Simulation summary

r²SCAN predicts that Ta6Nb3Te2S3 [P21/m] has an energy of formation of -0.62 eV/atom. r²SCAN predicts that Y3Al4 [Cmcm] has an energy of formation of -0.47 eV/atom. r2SCAN+rVV10 predicts that Cd2GeSiAs4 [#82] has an energy of formation of -0.16 eV/atom. PBEsol gives Ba3Al2Sn2 [#71] an energy of formation of -0.54 eV/atom. r²SCAN gives AuScO2 [#194] an energy of formation of -2.41 eV/atom. r²SCAN predicts that SrRhPtSn2 [#129] has an energy of formation of -0.80 eV/atom. r²SCAN gives CaCdO2 [#166] an energy of formation of -2.26 eV/atom. r2SCAN+rVV10 gives LuPt2Cu3 [P6/mmm] an energy of formation of -0.56 eV/atom.